First-principles data

We ran the study of doping limits (r2SCAN, against HSE06's band edges) on O5 Ti1 Tm2 (Cmcm, No. 63) and found that its CBM energy minus n-type Fermi-level pinning energy is 0.65 eV and its VBM-referenced Fermi energy at the hole-doping limit is 1.80 eV.
When Te3 Y2 (Fddd, No. 70) is calculated with r2SCAN+rVV10, the E_f is -1.69 eV/atom.